ordered Sr0.5Ca0.5IrSi (P4mm) was studied in rev-vdW-DF2, where its volume equals 21 Å³/atom.